DFT results

1. orthorhombic HfSn2SiO8 (Imm2): GGA-PBEsol speed of sound (shear waves, polycrystal) 3.667 km s⁻¹, ΘD (elastic) 546.6 K